Simulation summary

* InGaB2N4 (R3m): r²SCAN volume 9.5 Å³/atom
* BeZn3Hg2S5Se (Cm): PET-MAD-S 1.6 (machine-learned potential) volume 21.1 Å³/atom
* Li2InScSe3S (P1): PBEsol volume 24.9 Å³/atom
* HfZr2Cu (P4/mmm): HSE06 volume 20.3 Å³/atom
* BaPtAu4 (Cmmm), at 4 GPa: HSE06 volume 20.8 Å³/atom
* Pd2In3 (P-3m1), (0001) biaxial strain, ε = -2.4%: optB86b-vdW volume 19.6 Å³/atom
* MgThIBr5 (Cm): rVV10 volume 35.5 Å³/atom
* MnFeZn4 (P4/mmm): HISS volume 14.6 Å³/atom